Computed values

Formula, System, Theory, Remark, E_act (adsorbed reactants → TS) [eV], ΔETS vs. isolated reactants [eV], Reverse barrier height [eV]
(10-10) α-quartz SiO2 bearing 7.6 vicinal OH groups per nm², "etch step (*O)2SiF2 + HF(g) → (*O)SiF3 + *OH (HF breaking the Si-O back bond; once the site has reacted with 1 HF), 1.31 nm² cell", HSE06-D3(BJ)//r²SCAN+rVV10 with a ωB97M-V cluster correction, r2SCAN+rVV10 missed its lab check on barriers, 1.67, 0.96, 1.23